1. rock salt LaTe, (0 0 1) facet, 19.5 Å thin film: LDA (remark: doubtful: it includes the strain energy of another functional's geometry) surface formation energy 0.56 J m⁻²